DFT results

Calculations on AgNaCdSiS<sub>4</sub> (I-4) with r²SCAN yield an electron effective mass of 0.26 m_e.

Calculations on ordered Zn<sub>0.25</sub>Cd<sub>0.75</sub>AlAsO (P1) with BLYP yield an electron effective mass of 0.11 m_e.

With BEEF-vdW, we obtain for HfTi2Pt4P4 (I-42m) an electron effective mass of 0.70 m_e.

Calculations on strontium cadmium fluoride (SrCdF<sub>4</sub>) (I4<sub>1</sub>/a) with r²SCAN yield an electron effective mass of 0.53 m_e.